| formula | system | theory | remark | Hf 4f7/2 core ionization energy (relative to the vacuum level of the surface with no adsorbate, calibrated using one experimental peak) [eV] |
|---|---|---|---|---|
| clean m-HfO2(001) | surface Hf atom (bonded to 5 O, and to Cl of the adsorbate; 0.6 Å below the adsorbate-free surface's top heavy atom) beside intact adsorbed HfCl4, adsorbate coverage of 0.95 per nm² | r2SCAN ΔSCF on r2SCAN+rVV10 geometries | its lab check passed, but had no case like this; the surface is metastable, as it has a lower form; partly dissociated, with a bond stretched by over 18%; its calibration, in a metal, may not carry over; a bond of the surface opens; less sure for a transition metal in a compound | 22.33 |